Calculations on P on Be's site in wurtzite BeO (space group P63mc) (charge +1, no free-carrier scattering, 1e20 defects/cm³, 300 K, relaxation-time approximation) with PBEsol (partly with r2SCAN force constants) + T-matrix and Boltzmann transport (remark: the same calculation in r2SCAN missed its lab check on dopants that give free carriers; the defect's scattering is probably a little low; from a small supercell, whose images affect the defect strongly; rough, as an atom is too loosely held to be harmonic) yield a phonon frequency (below which 50% of the heat is carried) of 10 THz and a phonon mean free path (below which 50% of the heat is carried) of 30 nm.

With HSE06 (partly with r2SCAN force constants) + T-matrix and Boltzmann transport, we obtain for a Ca substitutional on C (CaC) in 4H-SiC (4H polytype, Ca on the hexagonal C site and relaxed off it, q = +3, 1 unpaired electron, carrier scattering excluded, 1e20 defects/cm³, T = 300 K, relaxation-time approximation) (remark: the same calculation in r2SCAN missed its lab check on dopants that give free carriers; the defect's scattering is probably a little low; leaves out scattering by the defect's spin or reorientation; may not be converged in the phonon mesh; rough, as its electronic state depends on the k-points) a phonon frequency (below which 50% of the heat is carried) of 2.6 THz and a phonon mean free path (below which 50% of the heat is carried) of 480 nm.

With HSE06 (partly with r2SCAN force constants) + T-matrix and Boltzmann transport, we obtain for the H interstitial (H_i) in zincblende ZnTe (q = -1, defect density 1×10²⁰ cm⁻³, RTA at 300 K, without phonon-carrier scattering) (remark: the same calculation in r2SCAN missed its lab check on dopants that give free carriers; the defect's scattering is probably a little low; rough, as an atom is too loosely held to be harmonic) a phonon frequency (below which 50% of the heat is carried) of 1.1 THz and a phonon mean free path (below which 50% of the heat is carried) of 54 nm.